Calculated properties

monoclinic HfZrO₄ (hafnium zirconate) (Pc), H–H defect pair (Hᵢ–Hᵢ), polar orthorhombic phase, Hf and Zr in alternate (001) planes, charge -1, spin 1/2, about C1 symmetry, nucleus: Hf with 7 O at 2.06 to 2.24 Å, 6.36 Å from the atom with the most spin, mean of 2 alike by HSE06 (remark: this charge is never the stable one) -> site spin magnetisation (Voronoi-cell integration) 0.008 electrons, d-orbital spin population in the atom's PAW sphere 0.006 electrons